First-principles data

PBE run on WPI (P6̄m2), at 4 GPa finished: density of states within about 0.2 eV of the Fermi level = 0.464 states/eV per atom
LDA run on Ti₂ZrVSi₄ (Pmmm) finished: density of states within about 0.2 eV of the Fermi level = 0.606 states/eV per atom